HSE06@PBE predicts that silicon(IV) oxide (SiO2) [I4/mcm] has a theoretical widest band gap in the vicinity of the Fermi level of 6.824 eV and a theoretical occupied-unoccupied gap of 6.824 eV. Experiment gives SiO2 (phase not stated) a band gap of 9.0 eV (300 K).